{"compound": "Mg3CdTe4", "space_group": "P-43m", "system": "Si on Mg's site, an ordered alloy", "method": "r²SCAN+rVV10", "Si–Te nearest-neighbour bond length for charge -1 [Å]": 2.76, "magnitude of the Si displacement from its lattice site for defect charge -1 [Å]": 1.43}